## Ta4Ge3P (C2)
MACE-MPA-0 (machine-learned potential) results
modulus of rigidity (Hill average): 79.08 GPa
VRH Young's modulus: 204.1 GPa
highest zone-center phonon frequency of the computed cell: 272.9 1/cm
Hill-averaged Poisson ratio: 0.291
polycrystalline longitudinal sound velocity: 4.755 km/s
aggregate shear-wave velocity V_S: 2.583 km/s

## WHfSi (Pnma)
BEEF-vdW results
enthalpy of formation: -0.61 eV per atom

## AlTlZnSe3Te (P1)
HSE06 results
lattice constant a: 5.716 Å
b lattice parameter: 5.743 Å
cell length c: 7.113 Å
mass per unit volume: 5.596 g/cm^3
mean NN distance: 2.492 Å
average bond length from Se to its 3 closest atoms: 2.532 Å

## Pt2SeS (Fmmm)
optB88-vdW results
enthalpy of formation: -0.32 eV per atom